NaSrAlH6 (F-43m) | rSCAN | calculated band-gap energy 3.13 eV
As1 Ca1 Mg2 Sb1 (P3m1) | PBEsol+D3 | calculated band-gap energy 0.91 eV
LaNiAl3 (I4mm) | HSE06 | calculated band-gap energy 0.00 eV
MgAgAs-type LuNiSb | HSE06 | calculated band-gap energy 0.35 eV
F (fluorine) (R-3m), at 4 GPa | HLE17 (remark: doubtful: the result may owe much to the strain of another method's geometry) | calculated band-gap energy 3.42 eV
CaAl2Si2O8 (CAS2) (P-3) | DSH | calculated band-gap energy 9.37 eV
W3Mo5 (P-4m2) | HSE06 | calculated band-gap energy 0.00 eV
As1 Ba1 Bi1 Ca1 O6 (R3) | PBEsol (remark: doubtful: two programs disagree under PBEsol) | calculated band-gap energy 1.89 eV
Ba2 Ni1 O6 Te1 (Fm-3m) | LDA (remark: not the ground state) | calculated band-gap energy 0.00 eV
V5 W3 (Cmmm), in the Ta5W3 lattice | rSCAN | calculated band-gap energy 0.00 eV
Au2 H1 P1 S4 (P1), in the Ag2HPS4 lattice | HSE06 | calculated band-gap energy 2.02 eV
C2 Si1 Zr1 (P63mc), -0.75% equibiaxial strain in (0001) | r2SCAN | calculated band-gap energy 1.08 eV
Ag1 Ga1 Se1 Te1 (I212121), in the AgInSeTe lattice | HSE06 | calculated band-gap energy 0.96 eV
Se2 Te2 Ti1 Zr1 (P3m1), -1% [11-20] uniaxial strain | r2SCAN+rVV10 | calculated band-gap energy 0.00 eV
Be1 Cd1 O2 (I-42d), +2% [100] uniaxial strain | WC | calculated band-gap energy 1.39 eV
Ga4 Pt1 Zn3 (P4/mmm) | HSE06 | calculated band-gap energy 0.00 eV
fluorite-type PtAl2 (Fm-3m), -3.6% uniaxial strain along [001] | HSE12s | calculated band-gap energy 0.00 eV; vs measured: unstrained PtAl2 (Fm-3m): band gap 0 eV (a metal, no gap)
Ba2 Hf1 O4 (I4/mmm) | HSE06 | calculated band-gap energy 4.85 eV
Co1 Mn1 Ni4 (Pmm2), at 20 GPa | PBEsol | calculated band-gap energy 0.00 eV
Cs1 H4 K1 Rb2 (P4/mmm) | HSE06 | calculated band-gap energy 3.16 eV
Al1 As3 Ga2 (P-3m1), in the In2AlAs3 lattice | HSE06 | calculated band-gap energy 0.00 eV
B4 Nb3 (Immm), -1.6% equibiaxial strain in (100) | r2SCAN+SOC | calculated band-gap energy 0.00 eV; vs measured: unstrained B4 Nb3 (Immm): band gap 0 eV (metallic, no gap)
BaB2SnO6 (R-3) | DD-RSH-CAM | calculated band-gap energy 8.02 eV
Pb1 Te1 Zr1 (P4/nmm), in the ZrGeTe lattice | r2SCAN | calculated band-gap energy 0.00 eV
Hf2 Mo1 Ni1 (P4/mmm), in the Hf2MoPd lattice | HSE06 | calculated band-gap energy 0.00 eV
Ca1 Cs1 H4 Rb1 (I4mm) | PBE0 | calculated band-gap energy 4.96 eV
half-Heusler ZrPtSn, -1.5% [001] uniaxial strain | DSH | calculated band-gap energy 0.99 eV
Fe1 Ni1 Pd7 (Fmm2) | HSE06 | calculated band-gap energy 0.00 eV
Be1 Pb1 S4 Zn2 (I-42m), in the BeHgZn2S4 lattice | B3LYP+SOC | calculated band-gap energy 1.86 eV
Al1 Ga1 N1 P1 (Pmm2) | sX-LDA | calculated band-gap energy 0.00 eV
Ba4N2FI (R-3m), on the lattice of Ba4N2FBr | HSE06 | calculated band-gap energy 1.81 eV
C6 Nb1 Ta2 V3 (P-3m1) | PBEsol | calculated band-gap energy 0.00 eV